Task: estimate the DFT-HSE06 result for a vacancy–Fe defect pair (Vac_Ga–Fe_Ga) in wurtzite gallium nitride (space group P63mc, hexagonal) (overall spin moment 2 μB when the defect charge is 0, 3 μB when it is -1) (remark: the spin is unsure; may be a broken-symmetry spin state; such values missed their lab check).
Answer: spectral width of the emission at T = 0 K (h⁺ capture, initial q = -1) 0.34 eV